| formula | symmetry | case | theory | volume [Å³ per atom] |
|---|---|---|---|---|
| Y2Fe3CoGe4 | P-4m2 | - | DFT-r2SCAN | 16.6 |
| AlNbO4 | Pbcn | - | DFT-r2SCAN | 10.0 |
| HfMo2Mn | P3m1 | - | DFT-r2SCAN | 16.7 |
| Lu2In3P5 | R3m | - | r²SCAN+rVV10 | 23.8 |
| NiFe10O16 | C2221 | - | r²SCAN+U | 10.8 |
| PdAl2O4 | C2/m | - | DFT-r2SCAN | 10.3 |
| HoCCl6 | P-31m | - | r²SCAN+rVV10 | 28.4 |
| ZrPdB | Cmcm | - | DFT-r2SCAN | 13.7 |
| Mg3BiAs2P | P63/mmc | - | r²SCAN+rVV10 | 23.9 |
| TlNiInI6 | P-1 | - | r²SCAN+U+rVV10 | 40.9 |
| LiBe4H4(BH4)5 | P-4 | - | DFT-r2SCAN | 10.8 |
| MgAl2SiO6 | Cmcm | - | DFT-r2SCAN | 9.3 |
| Ca2AlVO6 | Cc | - | r²SCANh | 10.3 |
| Li2TaO3 | C2 | - | DFT-r2SCAN | 9.2 |
| CuIrO2 | P-1 | - | DFT-r2SCAN | 11.1 |
| AlO(NO3) | Cmcm | - | r²SCAN+rVV10 | 9.6 |
| HfNi4As4 | P21/m | - | r²SCAN+rVV10 | 14.5 |
| TiW3Si2 | P1 | - | DFT-r2SCAN | 14.6 |
| HfC2O5 | P-1 | no spin | r²SCAN+rVV10 | 12.2 |
| BiCrGeO5 | Pbam | - | r²SCAN+U | 11.7 |
| Fe3Co2Rh | P4/mmm | - | r²SCAN+rVV10 | 12.0 |
| GaRuO4 | P-421m | - | DFT-HSE06 | 10.2 |
| W2O3 | R-3c | - | r²SCAN+U | 11.7 |
| RbAgFeF6 | P-421m | - | r²SCAN+U | 16.3 |